Within r2SCAN, Ca4Zn2Ga (space group R-3m) is found to have a single-crystal elastic constant C11 of 55.3 GPa, a single-crystal elastic constant C12 of 21.5 GPa, a single-crystal elastic constant C13 of 13.2 GPa, a single-crystal elastic constant C33 of 55.7 GPa, a single-crystal elastic constant C44 of 16.5 GPa and a single-crystal elastic constant C14 of -2.1 GPa. tavorite-type LiCr(PO4)F was studied in HSE06, where its calculated band-gap energy equals 4.2 eV. CdPdF6 (space group R-3) was studied in r2SCAN, where its single-crystal elastic constant C15 equals 10.0 GPa. Within r2SCAN, Na4Pb (space group I4/m) is found to have an electric field gradient Vzz at Na of 0.97 ×10²¹ V/m², a (Vxx − Vyy)/Vzz at the Na site of 0.57, a magnitude of the Na quadrupole coupling constant of 2.45 MHz, a highest nuclear quadrupole resonance frequency of sodium of 1.29 MHz, an electric field gradient Vzz at Pb of -6.48 ×10²¹ V/m² and a (Vxx − Vyy)/Vzz at the Pb site of 0.00.